DFT results

Formula & Space group & System & Functional & Volume [Å³ per atom] \\
\hline
monoclinic CrBi$_{4}$Te$_{7}$ & C2/m, no. 12 & (010) biaxial strain, ε = -0.8% & CHGNet 0.3.0 (machine-learned potential) & 32.7 \\
Pb2CdSnS4 & P4mm & +1.5% biaxial strain in the (001) plane & WC & 24.6 \\